DFT results

## yttrium silver aluminum oxide (YAg7Al6O14) in #148
HSE06 results
calculated energy band gap: 2.8 eV

## Ti7Ta2Pd11 intermetallic in #99, spin-paired calculation
r2SCAN results
theoretical density: 9.89 g/cm³
atomisation energy per atom: 5.22 eV per atom
total density of states (TDOS) at EF: 0.685 per eV per atom

## palladium sulfide (Pd13S4) in #111
r2SCAN results
volume: 17 Å³/atom

## tetragonal germanium arsenide
r2SCAN results
theoretical density: 6.01 g/cm³
signed distance to the hull of all other phases (positive above): 149 meV per atom
atomisation energy per atom: 3.29 eV per atom
total density of states (TDOS) at EF: 0.24 per eV per atom
experiment: density 6.1 g/cm³ (tetragonal high-pressure phase (distorted NaCl), quenched, X-ray density)

## ThHfN2Te in #119
r2SCAN results
magnetic moment per atom: 0.0 Bohr magnetons per atom

## (C6H8ON5)(NO3) in #2
r2SCAN+rVV10 results
bulk modulus B0: 23 GPa

## ZrO2 in Pbca
r2SCAN results
theoretical density: 5.11 g/cm³
signed distance to the hull of all other phases (positive above): 61 meV per atom
atomisation energy per atom: 7.47 eV per atom
experiment: ZrO2 (baddeleyite, P21/c): density 5.89 g/cm³; ZrO2 (monoclinic, P21/c): cohesive energy 7.63 eV per atom (atomization enthalpy at 298 K, thermochemical cycle)

## Rb2CdZnH2Te2 in #33
r2SCAN+rVV10 results
calculated direct band gap: 2.30 eV

## scandium indium oxide (ScInO3) in #161
r2SCAN results
theoretical density: 5.64 g/cm³
signed distance to the hull of all other phases (positive above): 48 meV per atom
atomisation energy per atom: 5.80 eV per atom

## BiAsO3 in #18
r2SCAN results
theoretical density: 6.52 g/cm³
atomisation energy per atom: 3.99 eV per atom

## MoBe2 intermetallic in #227
PBEsol results
minimum plasma frequency over all directions: 3.32 eV
maximum plasma frequency over all directions: 3.32 eV
ωp (E ∥ a): 3.32 eV
intraband plasma frequency for b-axis polarisation: 3.32 eV
Drude plasma frequency for E ∥ c: 3.32 eV
vF (rms): 5.02 10⁵ m/s

## potassium nickel chromium sulfide (KNiCr4S8) in #12
r2SCAN results
volume: 18 Å³/atom